DFT results

[PBEsol] ordered InP₀.₆As₀.₄ (space group R3̄m), (112̄0) facet, thickness t = 7.8 Å: workfunction = 4.8 eV
[optB86b-vdW] tungsten aluminum nitride WAlN₂ (space group P3m1), neutral W_Al (site 1 of 2), 32-atom cell, μ_i = μ_i(pure element) (remark: doubtful: it includes the strain energy of another functional's geometry): E_form = 2.8 eV
[r2SCAN] manganese ruthenium silicide MnRu₇Si₄ (space group Cm), close dopant pair: D(E) averaged from about 0.4 eV below to about 0.4 eV above E_F = 0.680 states/eV per atom, degree of spin polarisation around E_F = -0.25 %, total spin moment per cell = 5.758 Bohr magnetons, maximum local spin moment = 3.247 Bohr magnetons
[WC] cesium osmium oxide Cs₃OsO₄ (space group I4/mmm), neutral V_O, 32-atom cell, μ_i = μ_i(pure element) (remark: doubtful: it includes the strain energy of another functional's geometry): E_form = 2.9 eV
[r2SCAN+rVV10] Mn₄AuC₂As (space group P6̄m2), (112̄0) facet, thickness t = 4.4 Å: magnetization M = 1.5 μB per atom
[HISS] intermetallic LaPt₃Sn (space group P2), Ga_Sn, site fraction 1/6: D(E) averaged from about 0.4 eV below to about 0.4 eV above E_F = 0.336 states/eV per atom
[r2SCAN] Zr2InAl (space group I4/mmm), (100) surface, 4.3 Å film: surface energy σ = 1.5 J/m^2
[HSE06] V6IrGa (space group Pm-3), Li substituting for Ga, 1 in 4: D(E) averaged from about 0.4 eV below to about 0.4 eV above E_F = 0.626 states/eV per atom
[HSE06] Co3PdNi (space group Cmcm): magnetization M = 1.4 μB per atom
[HSE06] intermetallic SrCaPdGa (space group Amm2), (110) facet, thickness t = 10.7 Å: computed electronic band gap = 0.0 eV
[HSE06] titanium rhodium silicide Ti₂RhSi₂ (space group P4/mbm), (100) facet, thickness t = 6.1 Å: workfunction = 4.2 eV
[r2SCAN+SOC] titanium molybdenum carbide TiMoC (space group R3m), neutral V_C (site 2 of 2), 24-atom supercell: D(E) averaged from about 0.4 eV below to about 0.4 eV above E_F = 0.693 states/eV per atom
[HSE06] intermetallic Ca₅Pd₄Ag (space group P4/mmm), (101) facet, thickness t = 3.4 Å: computed electronic band gap = 0.0 eV
[HSE06] yttrium platinum silicide YPt₂Si (space group Pnma), (100) facet, thickness t = 10.9 Å (remark: doubtful: it includes the strain energy of another functional's geometry): surface energy σ = 1.9 J/m^2
[MS-PBEl] D022 VAl₃, Sc_V, site fraction 1/9: D(E) averaged from about 0.4 eV below to about 0.4 eV above E_F = 0.301 states/eV per atom
[PBEsol] Sc₆CN₂, slab model of the (100) surface, around 14 Å in thickness, indices relative to the ordered structure's axes, outermost Sc exchanged for Al: D(E) averaged from about 0.2 eV below to about 0.2 eV above E_F = 0.515 states/eV per atom
[HSE06] ordered In₀.₆₂₅Ga₀.₃₇₅As (space group Pmm2), S_As (site 1 of 6), site fraction 1/16: computed largest energy gap near the Fermi level = 0.438 eV, computed gap between the highest occupied and lowest unoccupied levels = 0.000 eV
[SevenNet-l3i5 (machine-learned potential)] matlockite-type BaFCl (space group P4/nmm), (100) surface, 10.9 Å film: surface energy σ = 0.4 J/m^2
[r2SCAN] intermetallic Sc₄TiIr₅ (space group P4/mmm), (110) facet, thickness t = 4.4 Å (remark: doubtful): D(E) averaged from about 0.2 eV below to about 0.2 eV above E_F = 0.598 states/eV per atom
[r2SCAN] intermetallic Ca₄Mg₅Sc (space group P4/mmm), (110) facet, thickness t = 10.7 Å: workfunction = 3.2 eV
[HSE06+D3] NbSe₂Br₂ (space group C2/m), isolated sheet, 2-layer (remark: doubtful): m_h* (harmonic average over directions) = 2.867 m_e
[PBEsol] Hg₂SiTe₄ (space group I4̄2m): lowest zone-centre optic mode frequency (negative when imaginary) = 35.49 cm-1
[PBEsol] ordered AlAs₀.₈Sb₀.₂ (space group C2/m): D(E) averaged from about 0.4 eV below to about 0.4 eV above E_F = 0.345 states/eV per atom
[HSE06] intermetallic Cu₃Al (space group I4/mmm), Pd_Cu (site 2 of 2), 4.17% Pd substitution: D(E) averaged from about 0.4 eV below to about 0.4 eV above E_F = 0.230 states/eV per atom